compound & space group & system & functional & remark & result \\
\hline
Cs2PtC2 & P-3m1 & at T = 600 K & r2SCAN & - & lattice thermal conductivity κ_L 2.6 W/mK; isotopically pure lattice thermal conductivity 2.6 W/mK; lattice thermal conductivity at a grain size of 100 nm 2.4 W/mK; lattice thermal diffusivity (D_lat) 2.0 mm²/s; volumetric heat capacity at constant volume 1.30 MJ/(m³ K); anharmonic linewidth/frequency (heat-capacity-weighted, %) 7.3 \\
Sr4OBr6 & P63mc & - & r2SCAN & signs depend on the cell's orientation & second-order nonlinear coefficient d33 -0.32 pm/V; second-order nonlinear coefficient d31 0.27 pm/V \\
Ca3Rh(CN)3 & P63/m & holes & HSE06 with spin–orbit coupling & - & thermoelectric power at room temperature and a carrier density of 1e+18 cm⁻³ 753 uV/K; thermoelectric power at room temperature and a carrier density of 1e+19 cm⁻³ 555 uV/K; thermoelectric power at room temperature and a carrier density of 1e+20 cm⁻³ 356 uV/K; thermoelectric power at room temperature and a carrier density of 1e+21 cm⁻³ 157 uV/K \\
ZnCo2F6 & P-31m & - & r2SCAN+U and HSE06 & - & frequency of the strongest IR mode 378 1/cm; intensity of the strongest infrared line 868 km/mol; ΣI_IR 2015 km/mol; max. polar LO freq. 516 1/cm \\